Simulation summary

Compound & Case & Theory & Remark & Result \\
\hline
amorphous InZnO_x (In/Zn = 1/3) & Zn atom (bonded to 4 O; 2.69 Å from the defect) (the lower in coupling of 2 such) at an O vacancy holding one H (charge +1; as H on metal; the missing O was bonded to 2 In and 1 Zn; nearest metals Zn at 1.8 Å, In at 2.1 Å, Zn at 2.7 Å, In at 2.7 Å and Zn at 2.9 Å) & HSE06 on r2SCAN geometries & such values missed their lab check; a learned potential made the glass; includes a lasting rearrangement of the glass & quadrupole coupling C_Q of ⁶⁷Zn -24.8 MHz \\
amorphous HfO$_{2}$ surface with an OH density of 6.7 nm⁻² & reaction O-H* + B2H6 → O-B2H5* + H2, 1.19 nm² surface unit cell & HSE06-D3(BJ)//r2SCAN+rVV10 & r2SCAN+rVV10 missed its lab check on barriers; a lower path may exist; one patch of a glass that a learned potential made; other bonds change too & activation barrier (from the adsorbed state) 0.89 eV; transition-state energy (relative to the separated reactants) 0.26 eV; largest barrier from a minimum on the path itself 1.20 eV \\
hexagonal close-packed Ti & at the r2SCAN equilibrium geometry & HSE06 + Boltzmann transport with a constant mean free path & the same calculation in r2SCAN missed its lab check; the lattice has imaginary phonons at 295 K in one or more functionals & ordinary weak-field Hall coefficient at 295 K (negative if electron-like) (field along a) -2.09 ×10⁻¹⁰ m³/C; ordinary weak-field Hall coefficient at 295 K (negative if electron-like) (field along c) -0.194 ×10⁻¹⁰ m³/C; ordinary weak-field Hall coefficient at 295 K (negative if electron-like) (averaged over directions) -1.46 ×10⁻¹⁰ m³/C \\
gas-phase dissociative electron attachment e⁻ + AlMe(vinyl) → Al(vinyl)⁻ + CH3 & - & r2SCAN-D4//ωB97X-D3(BJ) & not checked against measurements & thermochemical threshold energy at 0 K 1.58 eV \\
GaN & substitutional lanthanum impurity at the gallium site (LaGa), μ$_{i}$ = μ$_{i}$(pure element) for every species & r2SCAN with HSE06 band edges & not converged with the cell's size; not checked against measurements & formation energy with Fermi level in mid gap 0.54 eV; most stable charge with Fermi level in mid gap 0.00 e \\
unmodified copper (100) & ordered monolayer of the thiol C6H6S (R-SH → RS* + ½ H2, R = phenyl), surface density 4.51 molecules per nm², 2 in each cell & rev-vdW-DF2 & this kind of calculation missed its lab check; without the metal adatoms that real thiolates bind; such tilts were far too large & mean tilt of the tails from the surface normal 15.5 degrees \\
atomic H adsorbed on fluorinated MgO(111), with 13.1 bridging F per nm² & adsorbate loading of 1.09 per nm² & RPBE-D3//r2SCAN+rVV10 & not checked against measurements & adsorption energy (negative if bound) -0.04 eV; adsorption energy (against half a free H2 molecule) 2.25 eV \\
Li adatom on Li-terminated L12 Al3Li(100) & terminating atoms displaced, lowest energy found at the periodicity of the truncated bulk & PBEsol & the same calculation in r2SCAN missed its lab check on pure metals' adatoms; this form of the face wouldn't be stable in equilibrium & migration barrier 0.17 eV; activation energy of diffusion, formation plus migration (stoichiometric crystal at 300 °C) 0.35 eV \\